When the gas-phase dissociation MoCl3(NCMe)2⁺ → MoCl2(NCMe)2⁺ + Cl (NCMe: acetonitrile) is calculated with ωB97M-V//ωB97X-D3(BJ) (remark: not checked against measurements), the dissociation energy at 0 K is 3.50 eV.
We ran ωB97M-V//ωB97X-D3(BJ) on the gas-phase dissociation ZrF4(NCMe)⁻ → ZrF3(NCMe) + F⁻ (NCMe: acetonitrile) (remark: not checked against measurements) and found that its dissociation energy at 0 K is 4.05 eV.
We ran ωB97M-V//ωB97X-D3(BJ) on bond cleavage in gaseous S₃⁻ yielding S₂⁻ and a neutral S atom (parent molecule: trisulfur) (remark: not checked against measurements) and found that its dissociation energy at 0 K is 3.36 eV.
When bond cleavage in gaseous TiOI⁻ yielding TiI⁻ and a neutral O atom is calculated with ωB97M-V//ωB97X-D3(BJ) (remark: not checked against measurements), the dissociation energy at 0 K is 7.17 eV.
When the gas-phase dissociation PCl2(OEt)⁻ → PCl2 + OEt⁻ is calculated with ωB97M-V//ωB97X-D3(BJ) (remark: not checked against measurements), the dissociation energy at 0 K is 2.98 eV.
When the gas-phase dissociation SnHBr2⁺ → SnBr2⁺ + H is calculated with ωB97M-V//ωB97X-D3(BJ) (remark: not checked against measurements), the dissociation energy at 0 K is 2.64 eV.
We ran ωB97M-V//ωB97X-D3(BJ) on the gas-phase dissociation Co(C2Me2)(CO)(NO)⁺ → Co(C2Me2)(CO) + NO⁺ (C2Me2: 2-butyne) (remark: not checked against measurements; far from the other functionals; spin-contaminated) and found that its dissociation energy at 0 K is 4.30 eV.
When the gas-phase dissociation BH(PH3)⁺ → BH⁺ + PH3 is calculated with ωB97M-V//ωB97X-D3(BJ) (remark: not checked against measurements), the dissociation energy at 0 K is 3.47 eV.
When the gas-phase dissociation SiMe2Cl⁺ → SiMe2⁺ + Cl is calculated with ωB97M-V//ωB97X-D3(BJ) (remark: not checked against measurements), the dissociation energy at 0 K is 4.87 eV.
When gas-phase cleavage of the parent ion AlBr₃⁺ into the fragment ion AlBr₂⁺ and atomic Br is calculated with ωB97M-V//ωB97X-D3(BJ) (remark: not checked against measurements), the dissociation energy at 0 K is 1.22 eV.
When the gas-phase dissociation CNMe⁻ (in loosely held pieces) → NMe + C⁻ (parent molecule: methyl isocyanide) is calculated with ωB97M-V//ωB97X-D3(BJ) (remark: not checked against measurements; the ion is at best metastable; a dipole-bound anion wouldn't show in this basis), the dissociation energy at 0 K is 7.24 eV.
When the gas-phase dissociation LaMe3⁻ → LaMe2 + CH3⁻ is calculated with ωB97M-V//ωB97X-D3(BJ) (remark: not checked against measurements), the dissociation energy at 0 K is 3.35 eV.
We ran ωB97M-V//ωB97X-D3(BJ) on the gas-phase dissociation RhCp(NH3)⁻ (rearranged) → Rh(NH3)⁻ + Cp (remark: not checked against measurements; the ion is at best metastable; a dipole-bound anion wouldn't show in this basis) and found that its dissociation energy at 0 K is 3.23 eV.
We ran ωB97M-V//ωB97X-D3(BJ) on gas-phase fragmentation of the ZrOI⁻ anion to O⁻ and neutral ZrI (remark: not checked against measurements; unsure, as CCSD(T) disagrees; spin-contaminated; a ground state's spin is unsure) and found that its dissociation energy at 0 K is 7.93 eV.
We ran ωB97M-V//ωB97X-D3(BJ) on VCl⁺ → V⁺ + Cl in the gas phase (remark: not checked against measurements) and found that its dissociation energy at 0 K is 3.51 eV.
When the gas-phase dissociation ZrBr⁻ → Zr⁻ + Br is calculated with ωB97M-V//ωB97X-D3(BJ) (remark: not checked against measurements; includes a large, rough spin-orbit shift; an atom's spin-orbit lowering may be too small), the dissociation energy at 0 K is 4.80 eV.
We ran ωB97M-V//ωB97X-D3(BJ) on the Mo(CO)₂⁺ + PF₃ dissociation channel of isolated Mo(CO)₂(PF₃)⁺ (remark: not checked against measurements; far from the other functionals) and found that its dissociation energy at 0 K is 1.15 eV.
When gas-phase fragmentation of the Hf(O)H₂⁻ anion to O⁻ and neutral HfH₂ is calculated with ωB97M-V//ωB97X-D3(BJ) (remark: not checked against measurements; spin-contaminated), the dissociation energy at 0 K is 7.67 eV.
When gas-phase cleavage of the parent ion NiF₂⁺ into the fragment ion NiF⁺ and atomic F is calculated with ωB97M-V//ωB97X-D3(BJ) (remark: not checked against measurements), the dissociation energy at 0 K is 1.96 eV.
When the gas-phase dissociation GeClBr3⁻ → GeClBr2⁻ + Br is calculated with ωB97M-V//ωB97X-D3(BJ) (remark: not checked against measurements), the dissociation energy at 0 K is 1.37 eV.
We ran ωB97M-V//ωB97X-D3(BJ) on rearranged RuOBr₄⁺ → RuOBr₃⁺ + Br (gas phase) (remark: not checked against measurements) and found that its dissociation energy at 0 K is 1.19 eV.
We ran ωB97M-V//ωB97X-D3(BJ) on the WF₅⁺ + NH₂ dissociation channel of isolated WF₅(NH₂)⁺ (remark: not checked against measurements) and found that its dissociation energy at 0 K is 2.13 eV.
We ran ωB97M-V//ωB97X-D3(BJ) on the gas-phase dissociation CH2=CMeCOOMe⁻ → CH3OC(O)CCH2⁻ + CH3 (parent molecule: methyl methacrylate) (remark: not checked against measurements; the ion is at best metastable) and found that its dissociation energy at 0 K is 2.49 eV.
When the gas-phase dissociation GeH2Ph⁻ → GeH2 + Ph⁻ is calculated with ωB97M-V//ωB97X-D3(BJ) (remark: not checked against measurements), the dissociation energy at 0 K is 3.20 eV.